Simulation summary

PBEsol+DMFT run on CaMnPH (P63mc, hexagonal), same cell size and shape as CaCdPH finished: largest long-lived d-shell local moment in the paramagnetic state = 3.959 Bohr magnetons, largest instantaneous d-shell moment m_inst = 4.047 Bohr magnetons
PBEsol+DMFT run on Co2Ag3Ru3 (Amm2, orthorhombic) finished: largest long-lived d-shell local moment in the paramagnetic state = 0.602 Bohr magnetons, largest instantaneous d-shell moment m_inst = 1.606 Bohr magnetons, quasiparticle mass renormalisation = 1.651
PBEsol+DMFT run on TiCr2AlC2 (P63/mmc, hexagonal), P = 5 GPa finished: largest long-lived d-shell local moment in the paramagnetic state = 0.494 Bohr magnetons, largest instantaneous d-shell moment m_inst = 1.956 Bohr magnetons, quasiparticle mass renormalisation = 1.477
PBEsol+DMFT run on Ag3CuBr8 (R-3m), at 2 GPa finished: largest long-lived d-shell local moment in the paramagnetic state = 0.004 Bohr magnetons, largest instantaneous d-shell moment m_inst = 0.219 Bohr magnetons, quasiparticle mass renormalisation = 1.000
PBEsol+DMFT run on Mn4Hg2SeTe5 (Cm, monoclinic) finished: largest long-lived d-shell local moment in the paramagnetic state = 4.834 Bohr magnetons, largest instantaneous d-shell moment m_inst = 4.851 Bohr magnetons
PBEsol+DMFT run on MoCoPt2 (P4/mmm, tetragonal) finished: largest long-lived d-shell local moment in the paramagnetic state = 0.522 Bohr magnetons, largest instantaneous d-shell moment m_inst = 1.852 Bohr magnetons, quasiparticle mass renormalisation = 1.455
PBEsol+DMFT run on CrAsS4 (C2/m, monoclinic), initial structure: C2 finished: largest long-lived d-shell local moment in the paramagnetic state = 3.072 Bohr magnetons, largest instantaneous d-shell moment m_inst = 3.290 Bohr magnetons
PBEsol+DMFT run on MoAu5 (P2/m, monoclinic), ε_biax = -0.8% in the (001) plane finished: largest long-lived d-shell local moment in the paramagnetic state = 2.073 Bohr magnetons, largest instantaneous d-shell moment m_inst = 2.682 Bohr magnetons
PBEsol+DMFT run on Co7Ir (P4/mmm, tetragonal) finished: largest long-lived d-shell local moment in the paramagnetic state = 1.289 Bohr magnetons, largest instantaneous d-shell moment m_inst = 1.764 Bohr magnetons, quasiparticle mass renormalisation = 3.488
PBEsol+DMFT run on CoNi2InSb (P3m1) finished: largest long-lived d-shell local moment in the paramagnetic state = 0.381 Bohr magnetons, largest instantaneous d-shell moment m_inst = 1.437 Bohr magnetons, quasiparticle mass renormalisation = 1.574
PBEsol+DMFT run on Co3Pt2Cu (C2/m, monoclinic) finished: largest long-lived d-shell local moment in the paramagnetic state = 1.357 Bohr magnetons, largest instantaneous d-shell moment m_inst = 1.803 Bohr magnetons, quasiparticle mass renormalisation = 3.151
PBEsol+DMFT run on Mn4GaGe3 (R3, rhombohedral), under biaxial strain of +3.6% in the (10-10) plane, other dimensions fixed finished: largest long-lived d-shell local moment in the paramagnetic state = 2.004 Bohr magnetons, largest instantaneous d-shell moment m_inst = 2.684 Bohr magnetons
PBEsol+DMFT run on Ti2MnIr2CoAl2 (P-4m2) finished: largest long-lived d-shell local moment in the paramagnetic state = 0.394 Bohr magnetons, largest instantaneous d-shell moment m_inst = 1.863 Bohr magnetons, quasiparticle mass renormalisation = 1.500
PBEsol+DMFT run on CrGeO4 (P-421m), on the lattice of MoGeO4 finished: largest long-lived d-shell local moment in the paramagnetic state = 2.064 Bohr magnetons, largest instantaneous d-shell moment m_inst = 2.421 Bohr magnetons
PBEsol+DMFT run on YCrFeCoC (Pmmm), -4.5% biaxial strain in the (001) plane, other dimensions held finished: largest long-lived d-shell local moment in the paramagnetic state = 1.126 Bohr magnetons, largest instantaneous d-shell moment m_inst = 2.200 Bohr magnetons, quasiparticle mass renormalisation = 2.038
PBEsol+DMFT run on Cu2CrGeSe4 (I-42m, tetragonal), ε_biax = -3% in the (001) plane finished: largest long-lived d-shell local moment in the paramagnetic state = 4.117 Bohr magnetons, largest instantaneous d-shell moment m_inst = 4.238 Bohr magnetons